compound  case  functional  remark  transition level above valence band of Si (+2/+1) [eV]
regular Si-Si bond with added H and OH near the interface of nitrided SiO2 on Si(001)  depth in Si = 1.2 Å, relative to interface 1  r²SCAN  one site in one model; a metastable level in HSE06; a lower structure may be missing; includes a wider rearrangement of the stack; the same calculation in HSE06 missed its lab check  0.71